At the PET-OMAD-S+D3(BJ) (machine-learned potential) level, Na substituting for Cu in Cu2O (Pn-3m) (1 in 16) shows a substitution energy of -1.53 eV.

According to GGA-PBEsol, Zn substituting for As in Y6MnAs2 (P31m) (1 in 6) has a substitution energy of 2.48 eV.

According to HSE, P substituting for C in BaNCOI (Pnma, orthorhombic) (1 out of 8) has a substitution energy of 1.35 eV.

At the SevenNet-0 (machine-learned potential) level, Zn substituting for In (site 2 of 4) in ordered Sc0.125In0.5Ga0.375N (Cm, monoclinic) (1 out of 8) shows a substitution energy of 0.44 eV.

At the PET-MAD-S 1.6 (machine-learned potential) level, Cs substituting for Rb (site 1 of 2) in RbSe (P31m, trigonal) (1 out of 18) shows a substitution energy of 0.00 eV.

According to HSE, Ag substituting for Au in Ca4AuGa3 (Pmm2, orthorhombic) (1 out of 4) has a substitution energy of 0.97 eV.

According to optB88-vdW, Al substituting for Zn in Mg2ZnBN3 (P63/mmc, hexagonal) (1 out of 6) (remark: doubtful: it includes the strain energy of another functional's geometry) has a substitution energy of -0.52 eV.

According to GGA-PBEsol, Pd substituting for Li in LiSb3O8 (P21/c, monoclinic) (1 out of 4) has a substitution energy of 4.88 eV.

At the rVV10 level, Ti substituting for Bi in BiCrS3 (P-1, triclinic) (1 out of 6) shows a substitution energy of -1.90 eV.

According to r²SCAN, Sb substituting for Zn (site 1 of 4) in Hg2Zn4SeTe5 (P3m1, trigonal) (1 out of 12) (remark: doubtful) has a substitution energy of 2.70 eV.

At the SevenNet-0 (machine-learned potential) level, Cd substituting for Ag (next to 8 Ag, 2 Al and 2 In) in ordered Ag3In0.5Al0.5 (P4/mmm, tetragonal) (1 out of 24) shows a substitution energy of 0.01 eV.

According to r²SCAN, Ag substituting for Rh in Hf2RuRh (Fm-3m) (1 in 8) has a substitution energy of 2.11 eV.

At the LDA level, Ge substituting for Sb (site 3 of 3) in Ga6AlAsSb6 (Imm2) (1 in 12) (remark: doubtful: it includes the strain energy of another functional's geometry) shows a substitution energy of 0.55 eV.

According to LDA, Br substituting for O in tetragonal SnO (1 out of 16) has a substitution energy of 3.73 eV.

At the GGA-PBEsol level, N substituting for C (next to 3 Si and 1 Ti) in NbTi2SiC4 (P3m1, trigonal) (1 out of 16) shows a substitution energy of -1.54 eV.

At the r²SCAN level, N substituting for O in UOTe (P4/nmm, tetragonal) (1 out of 8) (remark: doubtful: it includes the strain energy of another functional's geometry) shows a substitution energy of 2.01 eV.